{"formula": "LaNiGa2", "sg": "Cmmm", "case": "(131) surface", "xc": "r2SCAN", "meta-GGA (r2SCAN) adsorption energy for *H [eV]": -0.67, "r²SCAN adsorption energy of CO [eV]": -1.924, "r2SCAN adsorption energy of H relative to that of CO [eV]": 1.26}
{"formula": "tetragonal Cu₂AuAsTe₄ (102)", "sg": "No. 121", "xc": "r2SCAN", "meta-GGA (r2SCAN) adsorption energy for *H [eV]": 0.03, "meta-GGA (r2SCAN) adsorption energy for *Cl [eV]": -0.13, "difference in adsorption energies (H minus Cl) at the r²SCAN level [eV]": 0.15}
{"formula": "cubic Nb₆IrAu", "sg": "No. 200", "xc": "r2SCAN", "meta-GGA (r2SCAN) adsorption energy for *H [eV]": -0.901}
{"formula": "hexagonal HfMnNi₆ (0001)", "sg": "No. 194", "case": "slab: large", "xc": "r2SCAN", "meta-GGA (r2SCAN) adsorption energy for *H [eV]": -0.81, "r²SCAN adsorption energy of CO [eV]": -2.134, "r2SCAN adsorption energy of H relative to that of CO [eV]": 1.32}
{"formula": "rhombohedral Cu₃O₂ (112̄0)", "sg": "No. 166", "xc": "r2SCAN", "meta-GGA (r2SCAN) adsorption energy for *H [eV]": -0.715}
{"formula": "hexagonal Hf₂ZrB₆ (101̄3)", "sg": "No. 191", "xc": "r2SCAN", "meta-GGA (r2SCAN) adsorption energy for *H [eV]": -1.14, "meta-GGA (r2SCAN) adsorption energy for *N [eV]": -1.78, "difference in adsorption energies (H minus N) at the r²SCAN level [eV]": 0.64}
{"formula": "tetragonal Mn₂Fe₅Al (001)", "sg": "No. 123", "case": "slab: large", "xc": "r2SCAN", "meta-GGA (r2SCAN) adsorption energy for *H [eV]": -0.926}
{"formula": "orthorhombic Zr₃GeSi (131)", "sg": "No. 65", "xc": "r2SCAN", "meta-GGA (r2SCAN) adsorption energy for *H [eV]": -1.33}
{"formula": "cubic Nb₃Sb", "sg": "No. 223", "xc": "r2SCAN", "meta-GGA (r2SCAN) adsorption energy for *H [eV]": -1.15}
{"formula": "orthorhombic Y₃Ni (010)", "sg": "No. 62", "xc": "r2SCAN", "meta-GGA (r2SCAN) adsorption energy for *H [eV]": -1.19, "meta-GGA (r2SCAN) adsorption energy for *N [eV]": -2.59, "difference in adsorption energies (H minus N) at the r²SCAN level [eV]": 1.40}
{"formula": "cubic CuNi₂O₄ (100)", "sg": "No. 227", "xc": "r2SCAN", "meta-GGA (r2SCAN) adsorption energy for *H [eV]": -1.36, "meta-GGA (r2SCAN) adsorption energy for *S [eV]": 0.28, "difference in adsorption energies (H minus S) at the r²SCAN level [eV]": -1.64}
{"formula": "monoclinic Ag₇SeS₃ (311̄)", "sg": "No. 8", "xc": "r2SCAN", "meta-GGA (r2SCAN) adsorption energy for *H [eV]": -0.50, "meta-GGA (r2SCAN) adsorption energy for *Cl [eV]": -0.05, "difference in adsorption energies (H minus Cl) at the r²SCAN level [eV]": -0.46}
{"formula": "rhombohedral IrO₃ (112̄0)", "sg": "No. 167", "xc": "r2SCAN", "meta-GGA (r2SCAN) adsorption energy for *H [eV]": -1.46, "r²SCAN adsorption energy of CH₃ [eV]": -0.33, "r2SCAN adsorption energy of H relative to that of CH₃ [eV]": -1.12}
{"formula": "trigonal Mn₄FeGe₃ (0001)", "sg": "No. 162", "xc": "r2SCAN", "meta-GGA (r2SCAN) adsorption energy for *H [eV]": -0.54}
{"formula": "rhombohedral HfTaC₂ (101̄4)", "sg": "No. 166", "xc": "r2SCAN", "meta-GGA (r2SCAN) adsorption energy for *H [eV]": 0.10, "meta-GGA (r2SCAN) adsorption energy for *N [eV]": 0.30, "difference in adsorption energies (H minus N) at the r²SCAN level [eV]": -0.20}
{"formula": "orthorhombic Ti₂AlSi₃ (113)", "sg": "No. 38", "case": "slab: large", "xc": "r2SCAN", "meta-GGA (r2SCAN) adsorption energy for *H [eV]": -0.44}
{"formula": "orthorhombic CuPdO₂ (111)", "sg": "No. 53", "xc": "r2SCAN", "meta-GGA (r2SCAN) adsorption energy for *H [eV]": -1.076}
{"formula": "triclinic Ni₂Pt₃ (100)", "sg": "No. 2", "xc": "r2SCAN", "meta-GGA (r2SCAN) adsorption energy for *H [eV]": -0.52, "meta-GGA (r2SCAN) adsorption energy for *S [eV]": -1.665, "difference in adsorption energies (H minus S) at the r²SCAN level [eV]": 1.14}
{"formula": "rhombohedral BaCo (0001)", "sg": "No. 166", "xc": "r2SCAN", "meta-GGA (r2SCAN) adsorption energy for *H [eV]": -0.504, "r²SCAN adsorption energy of CO [eV]": -0.85, "r2SCAN adsorption energy of H relative to that of CO [eV]": 0.35}
{"formula": "tetragonal YNiAl₅ (112)", "sg": "No. 123", "case": "slab: large", "xc": "r2SCAN", "meta-GGA (r2SCAN) adsorption energy for *H [eV]": -0.50}
{"formula": "hexagonal Gd₂Co₇B₃ (0001)", "sg": "No. 191", "xc": "r2SCAN", "meta-GGA (r2SCAN) adsorption energy for *H [eV]": -0.82, "r²SCAN adsorption energy of CH₃ [eV]": -0.10, "r2SCAN adsorption energy of H relative to that of CH₃ [eV]": -0.72}
{"formula": "orthorhombic ordered Zr₀.₅Ti₀.₅Si (120)", "sg": "No. 31", "xc": "r2SCAN", "meta-GGA (r2SCAN) adsorption energy for *H [eV]": -0.23, "r²SCAN adsorption energy of OH [eV]": -1.087, "r2SCAN adsorption energy of H relative to that of OH [eV]": 0.86}
{"formula": "trigonal Hf₂NbMn₈Al (101̄0)", "sg": "No. 156", "case": "slab: large", "xc": "r2SCAN", "meta-GGA (r2SCAN) adsorption energy for *H [eV]": -1.03, "meta-GGA (r2SCAN) adsorption energy for *S [eV]": -3.46, "difference in adsorption energies (H minus S) at the r²SCAN level [eV]": 2.42}
{"formula": "Y2Ni4GeP3", "sg": "P4mm", "case": "(103) surface", "xc": "r2SCAN", "meta-GGA (r2SCAN) adsorption energy for *H [eV]": -0.05, "meta-GGA (r2SCAN) adsorption energy for *S [eV]": -1.913, "difference in adsorption energies (H minus S) at the r²SCAN level [eV]": 1.86}